Computed values

| Formula | Space group | Method | Result |
|---|---|---|---|
| Fe₂MnO₂₄P₆Sb₂ | #148 | r2SCAN+U | electron effective mass in the ab plane 32 m_e; electron effective mass along c 22 m_e |
| FePt4 | I4/m | r2SCAN | magnetic polarization J 0.75 T; degree of spin polarisation at the Fermi energy -58 % |
| F₆PdRu | #163 | HSE06 | theoretical band gap 2.29 eV |
| Cu3TaSe3S | R3m | HSE06 | theoretical smallest valence-to-conduction band separation at the same k-point 3.10 eV; theoretical SOC-corrected band gap 2.47 eV; theoretical smallest same-k valence-to-conduction gap with SOC 3.08 eV |
| Cd₄O₅Sr | #87 | r2SCAN | mh (∥ ab) 1.9 m_e; mh* along c 1.9 m_e |
| Cl₉TeW | #2 | r2SCAN+U+rVV10 | Pugh's ratio B/G 1.93; vl 2.54 km s⁻¹; transverse elastic wave velocity vt 1.41 km s⁻¹; Debye-averaged speed of sound 1.57 km s⁻¹; Debye temperature (ΘD) 156 K; lower limit of lattice thermal conductivity 0.33 W m⁻¹ K⁻¹ |
| K3Y2SbTe6 | C2/m | r2SCAN+rVV10 | number of electrons in occupied 5s states per Te atom 1.8; occupied Te 5s band centre relative to the VBM -10.14 eV; number of electrons in occupied 5p states per Te atom 4.8; occupied Te 5p band centre relative to the VBM -1.58 eV |
| Mn₆ScSi₆ | #191 | r2SCAN | average Sc Bader charge 1.58 e; average Mn Bader charge 0.14 e; average Si Bader charge -0.40 e |